DFT (PBEsol) predicts that Si3Ge2Sn in P3m1 (+2.4% biaxial strain in the (0001) plane) has an out-of-plane strain ε⊥ for the (0001) orientation of -1.105 %.
DFT (PBEsol) predicts that HfW3Mo2N6 in P-3m1 (-2% biaxial strain in the (0001) plane) has an out-of-plane strain ε⊥ for the (0001) orientation of 1.216 %.
DFT (PBE) predicts that SbNi2AlO6 in #146 (+1% biaxial strain parallel to (0001)) has an out-of-plane strain ε⊥ for the (0001) orientation of -0.855 %.
DFT (PBEsol) predicts that ordered Hg0.5Zn0.5S0.5Se0.5 in #160 (+3% biaxial strain parallel to (0001)) has an out-of-plane strain ε⊥ for the (0001) orientation of -2.308 %.
DFT (PBE) predicts that Ga4PAs3 in R3m (+0.5% biaxial strain in the (0001) plane) has an out-of-plane strain ε⊥ for the (0001) orientation of -0.208 %.
DFT (PBEsol) predicts that ScCdInO4 in #160 (+2.4% biaxial strain parallel to (0001)) has an out-of-plane strain ε⊥ for the (0001) orientation of -2.029 %.
PBE+D3(BJ) predicts that WMoSSe3 in P3m1 (+1.5% biaxial strain in the (0001) plane) has an out-of-plane strain ε⊥ for the (0001) orientation of -0.566 %.
PBE+D3(BJ) predicts that ordered W0.5Mo0.5S2 in #187 (+1.5% biaxial strain parallel to (0001)) has an out-of-plane strain ε⊥ for the (0001) orientation of -0.490 %.
DFT (PBE) gives TaAs in P-6m2 (+1.5% biaxial strain in the (0001) plane) an out-of-plane strain ε⊥ for the (0001) orientation of -1.167 %.
PBE+D3(BJ) gives SnPtS4 in #156 (+1.6% biaxial strain parallel to (0001)) an out-of-plane strain ε⊥ for the (0001) orientation of -1.759 %.
DFT (r2SCAN) gives CsMnI3 in #194 (-1.2% biaxial strain parallel to (0001)) an out-of-plane strain ε⊥ for the (0001) orientation of 0.321 %.
DFT (PBEsol) gives ordered Ge0.25Si0.75C in #156 (-1.5% biaxial strain parallel to (0001)) an out-of-plane strain ε⊥ for the (0001) orientation of 0.346 %.
DFT (PBE) gives ordered In0.6Al0.4P in #160 (+1.2% biaxial strain parallel to (0001)) an out-of-plane strain ε⊥ for the (0001) orientation of -0.629 %.
PBE+D3(BJ) gives BiTaSe4 in #187 (+1.5% biaxial strain parallel to (0001)) an out-of-plane strain ε⊥ for the (0001) orientation of -1.204 %.
DFT (PBEsol) predicts that phenacite-type Ge3N4 (-1.5% biaxial strain parallel to (0001)) has an out-of-plane strain ε⊥ for the (0001) orientation of 0.753 %.
DFT (PBEsol) gives Sc2InGaO6 in P-3m1 (+1% biaxial strain in the (0001) plane) an out-of-plane strain ε⊥ for the (0001) orientation of -0.659 %.
DFT (PBE) gives CoZnOTe in #160 (-0.5% biaxial strain parallel to (0001)) an out-of-plane strain ε⊥ for the (0001) orientation of 0.465 %.
DFT (PBE) gives Ni2In-type MnCoGe (+2.4% biaxial strain parallel to (0001)) an out-of-plane strain ε⊥ for the (0001) orientation of -1.175 %.
DFT (PBE) predicts that In2Ga5As7 in #160 (+2% biaxial strain parallel to (0001)) has an out-of-plane strain ε⊥ for the (0001) orientation of -0.912 %.
DFT (PBEsol) gives Ge3Hf3N8 in #174 (+1% biaxial strain parallel to (0001)) an out-of-plane strain ε⊥ for the (0001) orientation of -0.601 %.
DFT (PBEsol) predicts that LaLuO3 in P3m1 (+1.5% biaxial strain in the (0001) plane) has an out-of-plane strain ε⊥ for the (0001) orientation of -1.732 %.
DFT (PBEsol) predicts that 8H-SiC (+1% biaxial strain parallel to (0001)) has an out-of-plane strain ε⊥ for the (0001) orientation of -0.211 %.
r²SCAN+D3(BJ) gives WNb3Se7Te in P3m1 (-0.75% biaxial strain in the (0001) plane) an out-of-plane strain ε⊥ for the (0001) orientation of 0.271 %.
DFT (PBE) gives LiErSe2 in #166 (-1.2% biaxial strain parallel to (0001)) an out-of-plane strain ε⊥ for the (0001) orientation of 1.032 %.
DFT (r2SCAN) predicts that TiMoN2 in P-6 (+1.6% biaxial strain in the (0001) plane) has an out-of-plane strain ε⊥ for the (0001) orientation of -0.764 %.
rev-vdW-DF2 predicts that Ge3Br2I4 in P-3m1 (-2% biaxial strain in the (0001) plane) has an out-of-plane strain ε⊥ for the (0001) orientation of 1.481 %.
PBE+D3(BJ) predicts that AuBSe2 in #156 (-1.5% biaxial strain parallel to (0001)) has an out-of-plane strain ε⊥ for the (0001) orientation of 0.444 %.
DFT (PBEsol) predicts that In4SbAs3 in P3m1 (-0.8% biaxial strain in the (0001) plane) has an out-of-plane strain ε⊥ for the (0001) orientation of 0.480 %.
DFT (PBEsol) predicts that MgCo6Si4Ge2 in P3m1 (-1% biaxial strain in the (0001) plane) has an out-of-plane strain ε⊥ for the (0001) orientation of 0.426 %.
PBE+D3(BJ) predicts that BiSbSe3 in R3m (-0.5% biaxial strain in the (0001) plane) has an out-of-plane strain ε⊥ for the (0001) orientation of 0.534 %.
PBE+D3(BJ) gives ordered In0.5Ga0.5S in #164 (+1.5% biaxial strain parallel to (0001)) an out-of-plane strain ε⊥ for the (0001) orientation of -0.886 %.
DFT (PBE) predicts that BaSb2O6 in P-31m (+1.2% biaxial strain in the (0001) plane) has an out-of-plane strain ε⊥ for the (0001) orientation of -1.041 %.